Simulation summary

r²SCAN predicts that the point defect In_Ta in A15 Ta3Sn (1 in 24) has a density of states within about 0.4 eV of the Fermi level of 0.727 states/eV per atom.
LAK predicts that Cu substituting for Ni in BaNi2Al9 (P6/mmm) (1 in 4) has a density of states within about 0.4 eV of the Fermi level of 0.344 states/eV per atom.